Zn-site-doped ZnO (P63mc, [Al]/([Al]+[Zn]) = 6.25%, N_Al = 2.6×10²¹ cm⁻³), periodic array of neutral dopants, at the undoped r2SCAN lattice, no spin-orbit coupling | HSE06 on r2SCAN geometries (remark: not checked against measurements) | shift on doping of the lowest level into which the valence band edge splits: -0.621 eV | spectral weight of the lowest level into which the valence band edge splits: 9 % | shift on doping of the second-lowest level into which the valence band edge splits: -0.049 eV | spectral weight of the second-lowest level into which the valence band edge splits: 75 %
corundum (Al2O3), Mg_Al center, charge +1, spin 1, about C1 symmetry | DD-PBE0 on HSE06 geometries | net spin on all the Al atoms: -0.04 electrons | net spin on all the Mg atoms: 0.01 electrons | net spin on all the O atoms: 2.04 electrons
gaseous CFI, name: fluoroiodomethylene | r2SCAN-D4//ωB97X-D3(BJ) | adiabatic ionization energy: 9.11 eV
rhombohedral ZnInGaO4 (zinc indium gallium oxide) [R3m, rhombohedral], Ag_In center, with the pure elements as reservoirs | r2SCAN with HSE06 band edges (remark: not checked against measurements) | formation energy with Fermi level in mid gap: 5.10 eV | most stable charge with Fermi level in mid gap: 0.00 e
the reaction cyclo[CH(O)CHCHCHCHCH]* + O* → cyclo[CCHCH(O)CHCHCH]* + OH* on Ru(0001) | r2SCAN+rVV10//rev-vdW-DF2 (remark: the same calculation in rev-vdW-DF2 missed its lab check) | activation barrier from the separately adsorbed reactants: 1.88 eV
a free-standing (011) film of 5 cation layers cut from polar orthorhombic (Pca21) Hf0.5Zr0.5O2, polar axis c, Hf and Zr in alternate planes, bare | r2SCAN+rVV10 (remark: not checked against measurements; it may have no barrier to the lower form; only metastable) | polar displacement in the film's middle as a share of the bulk's (along the bulk's direction): 78 % | polar displacement of the cations relative to the anions in the film's middle (in-plane magnitude): 0.243 Å | polar displacement of the cations relative to the anions in the film's middle (toward the positive face): 0.081 Å
interstitial F at the coincidence interface of tetragonal MoSi2(110) with β-Si3N4(0001), one solute atom per 0.53 nm², matched at 3:1 surface cells, rotated by 29.9°, Si3N4 strained by 3.1% and 2.8% | DFT (r2SCAN) (remark: not checked against measurements; an idealized interface, with no sites tried inside the Si3N4; the fracture surfaces are metastable) | free-surface segregation energy from an interstitial site in bulk MoSi2 (negative if bound) (solute on the MoSi2 fracture surface): -6.29 eV
freestanding (011)-oriented monoclinic ZrO2 (P21/c) thin film with a thickness of 8 cation layers, with 3 H2O taken up on each face per 38 Å² cell | r2SCAN+rVV10 (remark: not checked against measurements) | effective coordination number in cation layer 1 (counted from the surface, mean of both faces): 6.6 | effective coordination number in cation layer 2 (counted from the surface, mean of both faces): 6.4 | effective coordination number in cation layer 3 (counted from the surface, mean of both faces): 6.6 | effective coordination number in cation layer 4 (counted from the surface, mean of both faces): 6.6
GaAs (space group F-43m) doped with 6.9×10²⁰ cm⁻³ Si occupying 3.12% of the Ga sublattice, periodic array of neutral dopants, at the undoped r2SCAN lattice, no spin-orbit coupling | TASK on r2SCAN geometries (remark: not checked against measurements) | dopant scattering potential for electrons (rms matrix element times cell volume, between states 0.96 Å⁻¹ apart and 0.42 eV from the band edge): 72 eV Å³
4H-SiC [P6_3mc, hexagonal], Hf_C center, on the 2b site with 4 Si neighbours at a mean 1.88 Å, in the growth that favours it most, with chemical potentials relative to the elements of -1.65 eV for Hf and -0.52 eV for C | r2SCAN with HSE06 band edges (remark: not converged with the cell's size; the defect may not keep this charge in a larger cell; an unsure finite-size correction; not checked against measurements) | formation energy with Fermi level at valence band top (charge +4): 6.42 eV
C [Fd-3m], F on C's site, net spin 2 μB at charge -1 and 1 μB at charge -2 | DD-r2SCAN (remark: from an extrapolated curve; such barriers missed their lab check, and real ones can be far lower) | classical capture barrier from the configuration-coordinate curves (electron capture at charge -1): 0.03 eV
the reaction Ti(CH3)(Cp)* → Ti(CH3)* + (Cp)* on Si-terminated C54-TiSi2(111) | rev-vdW-DF2 | Ti-C distance in the transition state (breaking bond): 2.36 Å | magnitude of the transition state's imaginary frequency (rigid slab): 45 cm-1 | net Bader charge on the adsorbate in the transition state: 0.44 e | zero-point correction to the forward barrier: -0.12 eV
amorphous MoO3 with 4.1 OH per nm² (a model of molybdenum's native oxide), reaction HfCl4 → HfCl3* + Cl*, 1.46 nm² cell | rev-vdW-DF2//r2SCAN+rVV10 (remark: not checked against measurements; one patch of a glass that a learned potential made) | reaction energy (from the separated reactants to the adsorbed products): -0.76 eV
(2×1)-reconstructed Si(100) surface with one Si–OH and one Si–H per dimer, all Si–OH on the same side of the row, N atom (bonded to 3 Si of the surface) of reacted NF3 (split into N (on Si) and 3 × F (on Si)), coverage 0.85 per nm² | r2SCAN ΔSCF on r2SCAN+rVV10 geometries (remark: not checked against measurements; other products may be lower) | core-level N 1s binding-energy shift (relative to N bonded to 3 F in gaseous NF3): -12.73 eV | initial-state part of the N 1s shift (relative to N bonded to 3 F in gaseous NF3): -8.40 eV | final-state (screening) part of the N 1s shift (relative to N bonded to 3 F in gaseous NF3): -4.33 eV
methylated amorphous SiO2 (a model of SiOCH), with 2.8 Si-CH3 and 1.4 OH per nm², diethyl sulfide adsorbed, 1.45 nm² cell, gas at 10 Pa | transition-state theory on rev-vdW-DF2//r2SCAN+rVV10 (remark: not checked against measurements; one patch of a glass that a learned potential made; the slab may have a lower form) | log10 of the equilibrium fractional coverage by the intact molecule, ignoring reactions (250 °C): -6.4
bare (10-10) face of AlN, C atom (in C2H5S; bonded to 3 H and C) of reacted EtSH (split into C2H5S (on Al) and H (on N)), coverage 1.08 per nm² | HSE06 ΔSCF on r2SCAN+rVV10 geometries (remark: its lab check passed, but had no case like this; other products may be lower) | core-level C 1s binding energy (from the vacuum level of the adsorbate-free surface, calibrated to one measured line): 289.61 eV
polar orthorhombic ZrO2 (space group 29) with cation-site Zn at 9.38% and compensating O vacancies on 4.69% of the O sublattice, stress-free, one quasi-random Zr29Zn3O61 cell, lowest unconstrained path found for polarization reversal in 32 formula units | r2SCAN+rVV10 (remark: not checked against measurements) | switching barrier: 49.6 meV per formula unit
monoclinic HfO2 [P2_1/c, monoclinic], V_O-Nb_Hf, on the O site with 3 Hf neighbours at a mean 2.08 Å, net spin 0 μB at charge +3 and 1 μB at charge +2 | HISS (remark: the pair isn't bound at some charges; this method missed its lab check) | transition level above valence band (+3/+2): 3.54 eV | transition level below conduction band (+3/+2): 3.04 eV
gaseous TaOCl3 | PBE0-D3(BJ) | Ta-O distance (centre to ligand): 1.695 Å | Ta-Cl distance (centre to ligand): 2.271 Å | intrinsic atomic orbital charge on the central Ta: 1.44 e | Bader charge on the central Ta: 2.58 e
gas-phase reaction GaMe2Cl → GaMe2 + Cl | ωB97M(2)//PBE0-D3(BJ) (remark: not checked against measurements) | bond dissociation enthalpy at 298 K: 459.7 kJ/mol
adsorbed C2 on Rh(111) | rev-vdW-DF2 | net Bader charge on the adsorbate: -0.68 e | work function change on adsorption (one adsorbate per 1.01 nm²): 0.12 eV | highest harmonic wavenumber of the adsorbate: 1205 cm-1
HCO_ads → CH_ads + O_ads on silicon-terminated NbSi2(10-12) | optB88-vdW//rev-vdW-DF2 (remark: the same calculation in rev-vdW-DF2 missed its lab check) | activation barrier from the adsorbed reactant: 0.27 eV
reaction Ti(N(CH3)2)2Cp(NH)* → Ti(N(CH3)2)2(Cp)* + NH* on N/Ti-terminated TiN(100) | RPBE//rev-vdW-DF2 (remark: this method puts whole depositions too far uphill) | reaction energy (each species adsorbed separately): 0.57 eV
Al(CH3CH(CH2)CH3)(iPr-amd) adsorbed on Al/Co-terminated CoAl(110), iPr-amd: N,N'-diisopropylacetamidinate | rev-vdW-DF2 | shortest bond from adsorbate Al to surface Co: 2.35 Å | shortest bond from adsorbate Al to surface Al: 2.90 Å | shortest bond from adsorbate N to surface Al: 2.20 Å | longest Al-C bond length within the adsorbate: 2.46 Å | longest C-C bond length within the adsorbate: 1.53 Å | C-H bond length within the adsorbate: 1.15 Å
reaction FeI(CO)2(g) + e⁻ → FeI(CO)⁺(g) + CO(g) + 2e⁻ | CCSD(T)//ωB97X-D3(BJ) (remark: not checked against measurements) | thermochemical threshold energy at 0 K: 8.80 eV
NH adsorbed on clean Ge(100)-(2×2), primitive cell, buckled dimers, coverage 0.78 per nm², intact | r2SCAN+rVV10 (remark: at best metastable, as a reacted form is lower in r2SCAN+rVV10) | net Bader charge on the adsorbate: -1.01 e | vacuum level shift on adsorption: -0.05 eV | magnitude of the adsorbate's Hirshfeld spin moment: 0.00 μB
amorphous In-Ga oxide (In:Ga = 3:1), In atom (neighbours O at 2.09, 2.10, 2.12, 2.23 and 2.36 Å; nearest metal In at 3.07 Å; 4.68 Å from the defect) at an O vacancy (charge +1; the missing O was bonded to 3 In and 1 Ga; nearest metals Ga at 1.8 Å, In at 2.3 Å, In at 2.4 Å, In at 3.2 Å and In at 3.7 Å) | HSE06 on r2SCAN geometries (remark: a learned potential made the glass; it may ionize in a larger cell; this form is never the stable one in HSE06) | net s spin on the atom (in its PAW sphere): 0.005 electrons | net p spin on the atom (in its PAW sphere): 0.002 electrons | net d spin on the atom (in its PAW sphere): 0.001 electrons
Al-doped rutile TiO2 with 2 Al replacing Ti and 1 O vacancy per 16 formula units, lowest arrangement found, (100) film at +2% biaxial strain, space group P1, the ideal rutile cell's axes, single domain at 0 K and fixed strain | DFT-PBEsol (remark: the same calculation in r2SCAN+rVV10 missed its lab check; the rutile cell can't hold a distortion that may lower it; the cell is polar, so this may be a frozen ferroelectric's response; undoped rutile TiO2 comes out much too soft) | lowest principal static permittivity: 73.0 | middle principal static permittivity: 90.2 | highest principal static permittivity: 99.6
Σ21 (541)[-111] symmetric tilt grain boundary in bcc Nb | DFT (r2SCAN) (remark: this method missed its lab check) | grain boundary energy: 0.91 J/m² | excess volume per area: 0.09 Å
gaseous Nb(NtBu)H, name: (tert-butylimido)hydridoniobium | binary-encounter-Bethe (BEB) theory on Hartree-Fock orbitals with an ωB97M-V threshold (remark: not checked against measurements; Hartree-Fock's electronic state may differ from DFT's) | total electron-impact ionization cross section at 8 eV: 0.296 Å² | total electron-impact ionization cross section at 10 eV: 0.830 Å² | total electron-impact ionization cross section at 12 eV: 1.86 Å² | total electron-impact ionization cross section at 15 eV: 3.96 Å² | total electron-impact ionization cross section at 20 eV: 8.14 Å² | total electron-impact ionization cross section at 30 eV: 13.7 Å²
bare Ir(111) slab, C atom (in C14H17Ru; bonded to H, 2 C and Ru, and to Ir of the surface) of the adsorbed product of the step Ru(EtCp)2 → C14H17Ru* + H* (Ru(EtCp)2 dissociates at a C-H bond of an ethyl's CH3), coverage 0.98 per nm² | r2SCAN on r2SCAN+rVV10 geometries (remark: the product may have lower forms) | Bader charge of C (ground state): -0.27 e | Bader charge of C (with the core hole, counting its charge): -1.18 e | adsorbate's gain of Bader electrons with the core hole (which overstates the charge transfer): 0.65
splitting of CH3NH* into CH3* + NH* on the mixed nickel/silicon-terminated NiSi(111) surface | rev-vdW-DF2 (remark: this method missed its lab check) | activation barrier from the adsorbed reactant: 1.96 eV